First-principles data

Task: estimate the r²SCAN result for Co substituting for Al in Sc6Al2CN in I4/mmm (1 in 6).
Answer: density of states within about 0.4 eV of the Fermi level 0.410 states/eV per atom, spin polarisation near the Fermi level -2.46 %, net spin moment of the cell 1.942 μB and largest spin moment on one atom 2.091 μB

Q: What does r²SCAN give for a neutral Pd-on-Au antisite in Pd2AuZn3 in P4/mmm (24-atom cell)?
A: The mean outward shift of the defect site's first shell of neighbours is -0.028 Å and the largest shift of a host atom is 0.043 Å.